## tetragonal ordered Cd<sub>0.25</sub>Hg<sub>0.75</sub>Te [P-4m2, no. 115]
PET-MAD-S 1.6 (machine-learned potential) results
volume: 35 Å³ per atom

## orthorhombic CdRb<sub>2</sub>O<sub>2</sub> [Ibam, no. 72]
r2SCAN+D3(BJ) results
mean electronic relative permittivity: 3.405
long-wavelength refractive index (mean over directions): 1.845